First-principles data

compound & space group & system & theory & remark & result \\
\hline
In4GeS3 & Pmmn, No. 59 & (001) slab, 8.5 Å film & DFT (r2SCAN) & - & N(E) within ~0.2 eV of EF 0.166 states/eV per atom \\
TiPdNiAu & I-4m2, No. 119 & (100) slab, 7.7 Å film & DFT (PBEsol) & - & N(E) within ~0.2 eV of EF 0.933 states/eV per atom \\
Y6Au5Sn & Cmmm, No. 65 & neutral vacancy on the yttrium sublattice (VY) (next to 7 Au, 1 Sn and 6 Y), 36-atom cell, from the pure elements & hybrid DFT (HSE06) & doubtful: it includes the strain energy of another functional's geometry & formation enthalpy 1.77 eV \\
AgCoF4 & Cmmm, No. 65 & cobalt-site iridium (IrCo), 1 in 4 & DFT (r2SCAN) & not the ground state & cell spin magnetic moment 12 μB; maximum spin magnetic moment on a single atom 3.053 μB \\
BaH2At & Cm, No. 8 & - & hybrid DFT (HSE06) & doubtful: it relaxed to a cell whose proportions differ from the given one's by over 8% & computed largest spacing between adjacent energy levels near the Fermi level 4.008 eV; computed energy of the lowest unoccupied state relative to the highest occupied state 4.008 eV \\
UCu2Ge2 & I4/mmm, No. 139 & (100) slab, 6.0 Å film & DFT (r2SCAN) & - & workfunction 4.14 eV \\
RhAsP & P21/c, No. 14 & - & DFT (r2SCAN) & - & hole conductivity effective mass (directional harmonic mean) 0.258 m_e \\
Ti2PtNiAl2 & P-6m2, No. 187 & - & r²SCAN+rVV10 & - & computed band gap 0.00 eV \\
ordered Si0.5Ge0.5S2 & I41/a, No. 88 & - & MS2 & - & average electron effective mass 0.41 m_e \\
Ga2TeS & P2/m & - & r²SCAN+D3(BJ) & - & computed band gap 0.81 eV \\
Mg4SnTeSe4 & Cm & - & hybrid DFT (HSE06) & - & ΔHf -1.06 eV/atom \\
BaRuPtO6 & P312, No. 149 & (11-20) slab, 5.3 Å film & r²SCAN+rVV10 & doubtful: it includes the strain energy of another functional's geometry & surface energy per unit area 0.89 J/m2 \\
Ca2RhF8 & C2/m & (001) surface, 12.7 Å film & hybrid DFT (HSE06) & - & surface energy per unit area 0.40 J/m2 \\
CaFAt & P4/nmm, No. 129 & ultrathin sheet, 3 layers & rVV10 & - & computed band gap 2.85 eV \\
Hf3Sn2Se5Te5 & P1, No. 1 & neutral interstitial tellurium (Te_i), 30-atom cell & DFT (r2SCAN) & - & N(E) within ~0.4 eV of EF 0.261 states/eV per atom \\
Y2CF2 & P-3m1, No. 164 & - & r²SCAN+D3(BJ) & - & ΔHf -2.77 eV/atom \\
La3CuO6 & Cmc21, No. 36 & neutral vacancy on the oxygen sublattice (VO) (site 4 of 4), 40-atom cell & revPBE0 & - & computed energy of the lowest unoccupied state relative to the highest occupied state 2.720 eV; cell spin magnetic moment 6 μB; maximum spin magnetic moment on a single atom 0.955 μB \\
MoAl & P4/nmm & (100) surface, 8.0 Å film & WC & - & N(E) within ~0.2 eV of EF 0.898 states/eV per atom \\
Zr2Pt3Se10 & P-3m1 & neutral Pt vacancy (site 2 of 2), 45-atom cell, from the pure elements & rVV10 & - & formation enthalpy 3.18 eV \\
Sr2GeO4 & Fddd & (010) surface, 13.0 Å film & hybrid DFT (HSE06) & - & E_vac − E_CBM 2.10 eV \\
L12 PdCu3 & Pm-3m & (311) surface, 4.4 Å film & hybrid DFT (HSE06) & doubtful: it includes the strain energy of another functional's geometry & surface energy per unit area 1.56 J/m2 \\
Sr2MgSn & Fm-3m & (110) surface, 11.3 Å film & HISS & - & computed band gap 0.00 eV \\
magnesium sulfide (MgS) & Pmmn, No. 59 & neutral vacancy on the magnesium sublattice (VMg) (site 2 of 2), 72-atom cell & PBEsol+SOC & - & cell spin magnetic moment 1.997 μB; maximum spin magnetic moment on a single atom 0.280 μB; magnitude of the largest atomic orbital magnetic moment 0.007 μB \\
Hf2AsP & R-3m & (10-10) surface, 6.4 Å film & DFT (r2SCAN) & - & workfunction 4.30 eV \\
CaRuAsF & P4/nmm, No. 129 & (101) slab, 10.8 Å film & DFT (PBEsol) & - & surface energy per unit area 1.21 J/m2 \\
HfZr2Ru3 & P-3m1, No. 164 & (10-10) slab, 7.9 Å film & hybrid DFT (HSE06) & - & computed band gap 0.00 eV \\
TiGa2F8 & C2/m, No. 12 & (010) slab, 6.9 Å film & HISS+SOC & - & ionization energy 8.84 eV \\
V2Se3 & P21/m, No. 11 & selenium-site antimony (Sb_Se) (3-fold site), 1 in 18 & DFT (r2SCAN) & - & lattice constant a 6.428 Å; lattice parameter b 3.361 Å; unit-cell edge length c 8.904 Å; mean dopant-site bond length (CN = 3) 2.656 Å; ΔV_atom/V_atom 0.677 % \\
Y2PdAs2 & P63mc & Pt substituting for Pd, 1 in 8 & DFT (PBEsol) & doubtful & N(E) within ~0.4 eV of EF 0.227 states/eV per atom \\
Ge6C & R3m, No. 160 & neutral vacancy on the germanium sublattice (VGe) (site 4 of 12), 42-atom cell, C-rich & DFT (PBEsol) & - & formation enthalpy 1.74 eV \\
Hf4AgPd3Cu4 & I4mm, No. 107 & - & DFT (PBEsol) & - & cell volume per atom 15.8 Å3/atom \\
Au2Sn3 & R-3c & - & PET-MAD-S 1.6 (machine-learned potential) & - & cell volume per atom 25.2 Å3/atom \\